Ga2AlBi3 (Pmm2) | PBEsol | DOS near E<sub>F</sub> (about ±0.4 eV) 0.103 states/eV per atom | Voigt–Reuss–Hill shear modulus 20.74 GPa | Young's modulus (Voigt–Reuss–Hill average) 53.45 GPa | Poisson's ratio from the Hill-averaged bulk and shear moduli 0.289 | polycrystalline longitudinal sound velocity 3.183 km/s | aggregate shear-wave velocity V<sub>S</sub> 1.735 km/s
Hf4CoZn (P4/mmm) | PBEsol+SOC | DOS near E<sub>F</sub> (about ±0.4 eV) 0.772 states/eV per atom
orthorhombic Sc<sub>3</sub>Zr<sub>3</sub>Ru<sub>3</sub>CuPt<sub>2</sub> (No. 44) | N12 | DOS near E<sub>F</sub> (about ±0.4 eV) 0.607 states/eV per atom | E<sub>mix</sub> (ref. ScZrRuPt and ScZrRuCu, both F-43m) -13.31 meV atom⁻¹
trigonal WTaC<sub>2</sub> (No. 164), keeping the TiTaC<sub>2</sub> lattice | r2SCAN | DOS near E<sub>F</sub> (about ±0.4 eV) 0.387 states/eV per atom
Zr3TiP2Se4 (Pm) | rVV10 | DOS near E<sub>F</sub> (about ±0.4 eV) 0.389 states/eV per atom | Voigt–Reuss–Hill shear modulus 29.72 GPa | Young's modulus (Voigt–Reuss–Hill average) 74.70 GPa | highest zone-center phonon frequency of the computed cell 360.4 cm⁻¹ | E<sub>mix</sub> (ref. Ti<sub>2</sub>PSe<sub>2</sub> and Zr<sub>2</sub>PSe<sub>2</sub>, both R-3m) 13.67 meV atom⁻¹ | Poisson's ratio from the Hill-averaged bulk and shear moduli 0.257
ZrNbGe (P4/nmm) | vdW-DF2 | DOS near E<sub>F</sub> (about ±0.4 eV) 0.564 states/eV per atom
trigonal SnGeSi<sub>4</sub> (No. 156) | LDA | DOS near E<sub>F</sub> (about ±0.4 eV) 0.081 states/eV per atom
tetragonal Zr<sub>4</sub>Ta<sub>4</sub>AgAu<sub>3</sub> (No. 107) | r2SCAN+D3(BJ)-ATM | DOS near E<sub>F</sub> (about ±0.4 eV) 0.781 states/eV per atom
hexagonal Nb<sub>2</sub>WAlC<sub>2</sub> (No. 186) | r2SCAN | DOS near E<sub>F</sub> (about ±0.4 eV) 0.382 states/eV per atom
hexagonal Nb<sub>2</sub>Se<sub>3</sub>Te (No. 187) | PBEsol | DOS near E<sub>F</sub> (about ±0.4 eV) 0.803 states/eV per atom
orthorhombic Zr<sub>6</sub>Ta<sub>3</sub>IrRh<sub>2</sub> (No. 65) | LDA | DOS near E<sub>F</sub> (about ±0.4 eV) 0.913 states/eV per atom
monoclinic Ge<sub>5</sub>Si<sub>3</sub>C<sub>6</sub> (No. 8) | PBEsol | DOS near E<sub>F</sub> (about ±0.4 eV) 0.103 states/eV per atom | Voigt–Reuss–Hill shear modulus 92.54 GPa | Young's modulus (Voigt–Reuss–Hill average) 231.9 GPa | Poisson's ratio from the Hill-averaged bulk and shear moduli 0.253 | estimated Vickers hardness (empirical correlation) 13.97 GPa | polycrystalline longitudinal sound velocity 7.595 km/s